First-principles data

HISS run on PbTi4Ge (P-6m2, #187) (remark: doubtful: it includes the strain energy of another functional's geometry) finished: E_mix (ref. Ti2Ge and Ti2Pb, both P63/mmc) = 61.81 meV per atom